Tl6SI4 (P4/mnc) was studied in rev-vdW-DF2, where its heat of formation equals -0.58 eV/atom. In experiments on Tl6SI4 (P4/mnc), the formation enthalpy is -595.1 kJ/mol (298 K, EMF).